Simulation summary

[r2SCAN+rVV10] amorphous GeO2, reaction Ge-O + HCl → Ge-Cl + H-O of one molecule with one Ge-O bond, at one 1.75 Å bond picked for a low transition state, with the attacked Ge bonded to 4 O, and the leaving O to 2 Ge at an angle of 128° to the bond, with the molecule beside it, before it reacts (remark: a learned potential made the glass): Bader charge of the attacked Ge = 2.51 e, Bader charge of the leaving O = -1.24 e, Bader charge of the molecule's Cl = -0.36 e, Bader charge of the transferred H = 0.35 e